With r2SCAN with independent particles and optB86b-vdW's gap, we obtain for orthorhombic Tl2P2S6 (Immm) an ion-clamped dielectric constant within the independent-particle approximation (IPA) of 7.11 and a polarization anisotropy of the absorption onset of 0.25 eV.

Calculations on tetragonal TeBr2Cl2 (I-42m) with r2SCAN+rVV10 yield a theoretical band gap of 3.03 eV.

With r2SCAN, we obtain for Heusler Ru2MnGa (Fm-3m) a Fermi velocity (RMS average) of 3.22 10⁵ m/s.

With r2SCAN, we obtain for cubic NaBa4Al3N6 (Im-3m) a net spin moment of 0.00 μ_B/atom.

With r2SCAN, we obtain for BaCu2Si2 (I4/mmm) a net spin moment of 0.00 μ_B/atom.

Calculations on AcNbO4 (I41/a) with r2SCAN yield a net spin moment of 0.00 μ_B/atom.

With r2SCAN, we obtain for tetragonal MgAlGe (P4/nmm) a fraction of incident solar radiation absorbed by a flat surface of 33 %, a −ε′/ε″ (300 nm) of 1.25, a reflectivity R(λ = 300 nm) of 73 %, a visible light transmittance of a film 10 nm thick of 29 %, a polarization-dependent reflectance difference (300 nm) of 1 points and an intermediate-to-maximum principal plasma frequency ratio of 1.

Calculations on cubic lithium orthoniobate (P-43m) with r2SCAN, of the electrons alone, at long wavelengths yield a refractive index (RI) of 1.736 and a Δn of 0.000.

With r2SCAN, we obtain for tetragonal LiLaTa2O7 (I-4m2) an ε_s of 36.4.

With r2SCAN+rVV10, we obtain for rhombohedral Sn3S4 (R-3m) a net spin moment of 0.00 μ_B/atom.

With at 1064 nm, r2SCAN carried to HSE06's gap by Miller's rule, we obtain for SnHPO3 (R3) (wavelength: 1064) a largest phase-matchable effective SHG coefficient at 1064 nm of 1.46 pm/V, a phase-matched second-harmonic figure of merit d_eff²/n³ at a fundamental wavelength of 1064 nm of 0.40 pm²/V², a Kurtz–Perry effective NLO coefficient d_KP at a fundamental wavelength of 1064 nm of 1.51 pm/V and a d_max at 1064 nm for E(2ω) ∥ E(ω) of 2.06 pm/V.

With r2SCAN+rVV10 with independent particles and HSE06's gap, at 589 nm, we obtain for monoclinic NaHg2InO4 (C2/m) a Δn at 589 nm (for hν < direct E_g) of 0.365 and a sub-direct-gap refractive index n(589 nm) of 2.20.